DFT results

- amorphous ternary oxide containing indium and zinc in a mole ratio of 1 to 2, In atom (neighbours O at 2.08, 2.12, 2.16, 2.17 and 2.22 Å; nearest metal In at 3.13 Å; 6.92 Å from the defect) at an O vacancy (charge +1; the missing O was bonded to 2 In and 2 Zn; nearest metals Zn at 2.1 Å, Zn at 2.2 Å, In at 2.3 Å, In at 2.6 Å and Zn at 3.3 Å): LAK on r2SCAN geometries (remark: not checked against measurements; a learned potential made the glass; it may ionize in a larger cell; the isotropic part lacks core polarization; this form is never the stable one in HSE06) isotropic ¹¹⁵In HFCC 155 MHz, A_min(¹¹⁵In) (hyperfine principal value of smallest magnitude) 149 MHz, principal ¹¹⁵In hyperfine coupling constant of intermediate magnitude 150 MHz, principal value of A(¹¹⁵In) with the largest magnitude 164 MHz
- amorphous InGaZnO4 with a low mass density of 5.24 g cm⁻³, In atom (neighbours O at 2.00, 2.18, 2.21 and 2.22 Å; nearest metal In at 3.03 Å; 2.19 Å from the defect) with the most spin in its sphere at an O vacancy (charge +1; the missing O was bonded to 2 In and 2 Zn; nearest metals In at 2.2 Å, Zn at 2.4 Å, In at 2.5 Å, Zn at 2.6 Å and Ga at 3.7 Å): LAK on r2SCAN geometries (remark: not checked against measurements; a learned potential made the glass; the isotropic part lacks core polarization; this form is never the stable one in HSE06) isotropic ¹¹⁵In HFCC 2298 MHz, A_min(¹¹⁵In) (hyperfine principal value of smallest magnitude) 2232 MHz, principal ¹¹⁵In hyperfine coupling constant of intermediate magnitude 2240 MHz, principal value of A(¹¹⁵In) with the largest magnitude 2421 MHz
- amorphous indium gallium zinc oxide with an atomic ratio of In:Ga:Zn = 2:1:1, In atom (neighbours O at 2.12, 2.13, 2.17, 2.17 and 2.32 Å; nearest metal Zn at 2.97 Å; 2.09 Å from the defect) with the most spin in its sphere at an O vacancy (charge +1; the missing O was bonded to 3 In and 1 Zn; nearest metals In at 2.1 Å, Zn at 2.2 Å, In at 2.3 Å, In at 2.5 Å and Ga at 3.3 Å): HSE06 on r2SCAN geometries (remark: not checked against measurements; a learned potential made the glass; it may ionize in a larger cell; this method's Ga and In couplings were 30 to 70% too small in two measured radicals; the isotropic part lacks core polarization; this form is never the stable one in HSE06) isotropic ¹¹⁵In HFCC 1690 MHz, A_min(¹¹⁵In) (hyperfine principal value of smallest magnitude) 1645 MHz, principal ¹¹⁵In hyperfine coupling constant of intermediate magnitude 1646 MHz, principal value of A(¹¹⁵In) with the largest magnitude 1780 MHz
- amorphous In-Zn oxide (In:Zn = 1:5), In atom (neighbours O at 2.13, 2.15, 2.18, 2.18, 2.22 and 2.24 Å; nearest metal Zn at 2.97 Å; 2.58 Å from the defect) at interstitial H (charge 0; as H on metal; nearest metals Zn at 1.7 Å, Zn at 2.2 Å, Zn at 2.6 Å, In at 2.6 Å and Zn at 2.6 Å): r2SCAN (remark: a learned potential made the glass; this method's Ga and In couplings were 30 to 70% too small in two measured radicals; the isotropic part lacks core polarization; this form is never the stable one in HSE06) isotropic ¹¹⁵In HFCC -59.8 MHz, A_min(¹¹⁵In) (hyperfine principal value of smallest magnitude) -57.6 MHz, principal ¹¹⁵In hyperfine coupling constant of intermediate magnitude -59.8 MHz, principal value of A(¹¹⁵In) with the largest magnitude -62.1 MHz
- amorphous In-Ga-Zn oxide (In:Ga:Zn = 1:1:2), In atom (neighbours O at 2.06, 2.14, 2.16, 2.21 and 2.26 Å; nearest metal Zn at 3.03 Å; 2.11 Å from the defect) at an O vacancy (charge +1; the missing O was bonded to 1 In, 1 Ga and 2 Zn; nearest metals Zn at 1.8 Å, Zn at 2.1 Å, In at 2.1 Å, Ga at 2.4 Å and Zn at 3.5 Å): LAK on r2SCAN geometries (remark: not checked against measurements; a learned potential made the glass; it may ionize in a larger cell; the isotropic part lacks core polarization; this form is never the stable one in HSE06) isotropic ¹¹⁵In HFCC 169 MHz, A_min(¹¹⁵In) (hyperfine principal value of smallest magnitude) 161 MHz, principal ¹¹⁵In hyperfine coupling constant of intermediate magnitude 163 MHz, principal value of A(¹¹⁵In) with the largest magnitude 183 MHz
- amorphous indium gallium zinc oxide with an atomic ratio of In:Ga:Zn = 4:1:1, In atom (neighbours O at 2.11, 2.12, 2.14, 2.26, 2.32 and 2.38 Å; H at 2.20 Å; nearest metal In at 3.24 Å; 2.2 Å from the defect) at interstitial H (charge 0; as H on metal; nearest metals In at 2.2 Å, In at 2.6 Å, Ga at 2.6 Å, In at 2.7 Å and In at 3.0 Å): r2SCAN (remark: a learned potential made the glass; the structure isn't a minimum in HSE06; this method's Ga and In couplings were 30 to 70% too small in two measured radicals; the isotropic part lacks core polarization; this form is never the stable one in HSE06) isotropic ¹¹⁵In HFCC -374 MHz, A_min(¹¹⁵In) (hyperfine principal value of smallest magnitude) -357 MHz, principal ¹¹⁵In hyperfine coupling constant of intermediate magnitude -380 MHz, principal value of A(¹¹⁵In) with the largest magnitude -384 MHz
- amorphous indium gallium zinc oxide with an atomic ratio of In:Ga:Zn = 2:1:3, In atom (neighbours O at 2.15, 2.17, 2.20 and 2.23 Å; nearest metal Zn at 3.13 Å; 2.0 Å from the defect) with the most spin in its sphere at an O vacancy holding one H (charge 0; as H on metal; the missing O was bonded to 2 In and 2 Zn; nearest metals Zn at 1.9 Å, In at 2.0 Å, Zn at 2.0 Å, In at 2.5 Å and In at 3.5 Å): LAK on r2SCAN geometries (remark: not checked against measurements; a learned potential made the glass; it may ionize in a larger cell; the isotropic part lacks core polarization; this form is never the stable one in HSE06) isotropic ¹¹⁵In HFCC 5365 MHz, A_min(¹¹⁵In) (hyperfine principal value of smallest magnitude) 5286 MHz, principal ¹¹⁵In hyperfine coupling constant of intermediate magnitude 5293 MHz, principal value of A(¹¹⁵In) with the largest magnitude 5515 MHz
- amorphous indium gallium zinc oxide with an atomic ratio of In:Ga:Zn = 2:3:1, In atom (neighbours O at 2.12, 2.13, 2.15, 2.21 and 2.24 Å; nearest metal Ga at 3.05 Å; 2.33 Å from the defect) at an O vacancy (charge +1; the missing O was bonded to 2 In and 2 Ga; nearest metals Ga at 1.9 Å, In at 2.3 Å, Ga at 2.5 Å, In at 2.8 Å and In at 3.6 Å): r2SCAN (remark: not checked against measurements; a learned potential made the glass; it may ionize in a larger cell; this method's Ga and In couplings were 30 to 70% too small in two measured radicals; the isotropic part lacks core polarization; this form is never the stable one in HSE06) isotropic ¹¹⁵In HFCC 329 MHz, A_min(¹¹⁵In) (hyperfine principal value of smallest magnitude) 316 MHz, principal ¹¹⁵In hyperfine coupling constant of intermediate magnitude 318 MHz, principal value of A(¹¹⁵In) with the largest magnitude 353 MHz
- amorphous indium gallium zinc oxide with an atomic ratio of In:Ga:Zn = 5:1:3, In atom (neighbours O at 2.04, 2.07, 2.12 and 2.17 Å; nearest metal Zn at 2.95 Å; 2.57 Å from the defect) at an O vacancy (charge +1; the missing O was bonded to 4 In; nearest metals In at 2.0 Å, In at 2.3 Å, In at 2.4 Å, In at 2.6 Å and In at 3.7 Å): r2SCAN (remark: not checked against measurements; a learned potential made the glass; it may ionize in a larger cell; this method's Ga and In couplings were 30 to 70% too small in two measured radicals; the isotropic part lacks core polarization; this form is never the stable one in HSE06) isotropic ¹¹⁵In HFCC 67.9 MHz, A_min(¹¹⁵In) (hyperfine principal value of smallest magnitude) 66.0 MHz, principal ¹¹⁵In hyperfine coupling constant of intermediate magnitude 66.2 MHz, principal value of A(¹¹⁵In) with the largest magnitude 71.6 MHz
- amorphous In-Ga oxide (In:Ga = 3:1), In atom (neighbours O at 2.12, 2.12, 2.18, 2.19 and 2.23 Å; nearest metal Ga at 3.30 Å; 5.07 Å from the defect) at an O vacancy (charge +1; the missing O was bonded to 4 In; nearest metals In at 2.0 Å, In at 2.2 Å, In at 2.3 Å, In at 3.0 Å and Ga at 3.2 Å): LAK on r2SCAN geometries (remark: not checked against measurements; a learned potential made the glass; it may ionize in a larger cell; the isotropic part lacks core polarization; this form is never the stable one in HSE06) isotropic ¹¹⁵In HFCC 123 MHz, A_min(¹¹⁵In) (hyperfine principal value of smallest magnitude) 123 MHz, principal ¹¹⁵In hyperfine coupling constant of intermediate magnitude 123 MHz, principal value of A(¹¹⁵In) with the largest magnitude 124 MHz
- amorphous ternary oxide containing indium and zinc in a mole ratio of 1 to 1, In atom (neighbours O at 2.08, 2.12, 2.15, 2.20 and 2.23 Å; H at 2.22 Å; nearest metal Zn at 2.93 Å; 2.22 Å from the defect) at interstitial H (charge 0; as H on metal; nearest metals Zn at 1.7 Å, In at 2.2 Å, Zn at 2.3 Å, In at 2.6 Å and Zn at 2.9 Å): r2SCAN (remark: a learned potential made the glass; the structure isn't a minimum in HSE06; this method's Ga and In couplings were 30 to 70% too small in two measured radicals; the isotropic part lacks core polarization; this form is never the stable one in HSE06) isotropic ¹¹⁵In HFCC -158 MHz, A_min(¹¹⁵In) (hyperfine principal value of smallest magnitude) -146 MHz, principal ¹¹⁵In hyperfine coupling constant of intermediate magnitude -164 MHz, principal value of A(¹¹⁵In) with the largest magnitude -166 MHz
- amorphous ternary oxide containing indium and gallium in a mole ratio of 1 to 5, In atom (neighbours O at 2.09, 2.15, 2.33 and 2.44 Å; nearest metal Ga at 2.85 Å; 3.11 Å from the defect) with the most spin in its sphere at an O vacancy holding one H (charge 0; as H on metal; the missing O was bonded to 3 Ga; nearest metals Ga at 1.7 Å, Ga at 1.9 Å, Ga at 2.2 Å, In at 3.1 Å and Ga at 3.4 Å): HSE06 on r2SCAN geometries (remark: not checked against measurements; a learned potential made the glass; this method's Ga and In couplings were 30 to 70% too small in two measured radicals; the isotropic part lacks core polarization; this form is never the stable one in HSE06) isotropic ¹¹⁵In HFCC 6785 MHz, A_min(¹¹⁵In) (hyperfine principal value of smallest magnitude) 6705 MHz, principal ¹¹⁵In hyperfine coupling constant of intermediate magnitude 6708 MHz, principal value of A(¹¹⁵In) with the largest magnitude 6941 MHz